Simulation summary

Calculations on Y₃Ag₃TiS₈ [R-3m] with HSE06+SOC yield a undoped carriers of each sign (900 K) of 1.5e+16 per cm³. With r2SCAN+SOC, we obtain for Ag₃PSe₄ [I-42m] (remark: The undoped crystal's own electrons and holes change the coefficient by 10 μV/K or more up to 10¹⁸ per cm³ at 600 K and up to 10¹⁹ at 900 K, and the second set's often at heavier doping and lower temperature too. Those values, of which some even have their sign reversed, hang on the gap, and on giving electrons and holes the same relaxation time. r2SCAN usually makes a gap too narrow. HSE06 gives these bands a gap of 1.29 eV) a undoped carriers of each sign (600 K) of 7.4e+16 per cm³ and a undoped carriers of each sign (900 K) of 1.3e+18 per cm³.